Compound  Space group  System  Theory  Remark  Resistivity from phonons at 300 K (in the basal plane) [μΩ cm]  Resistivity from phonons at 300 K (along c) [μΩ cm]  Electron-phonon coupling constant λ  Electrons' mean free path at 300 K [nm]
ZnRh3  P-6m2  -  r2SCAN  -  12.76  25.97  0.381  4.607
ZnNiSb2  P-3m1  on the lattice of AuNiSb2  r2SCAN  -  21.80  25.77  0.504  6.966
Ti5Ru  P4/mmm, no. 123  -  r2SCAN  -  45.90  112.3  1.102  1.879
TaAu  P4/mmm  -  PBEsol  -  10.74  19.59  0.476  7.030
CaNiSi3  I4mm, no. 107  -  r2SCAN  -  16.10  26.64  0.409  8.939
ZrRhPt  P63/mmc  on the lattice of TiRhPt  r2SCAN  -  28.06  21.57  0.380  7.089
ZrCu6Al  P4/mmm, no. 123  lattice parameters set to ZrNi6Al values  r2SCAN  -  24.40  59.58  0.433  4.584
ZrIn2Al  I4/mmm, no. 139  lattice parameters set to ZrIn2Ga values  PBEsol  -  10.55  11.69  0.188  17.04
Ti6LiAs2  P-62m, no. 189  -  PBEsol  doubtful  186.6  71.89  0.667  1.379
TiIrSi  P-62m  -  r2SCAN  -  230.4  86.80  0.712  1.557
YCuIn5  P4/mmm, no. 123  -  r2SCAN  -  15.17  18.29  0.471  8.867
V3WRu2  P4/mmm  -  r2SCAN  -  60.28  63.66  1.131  3.165